Calculated properties

CrNbO4 [Cmmm, #65], antiferromagnetic order between adjacent (010) planes by PBE => mean atomic volume 11 Å^3/atom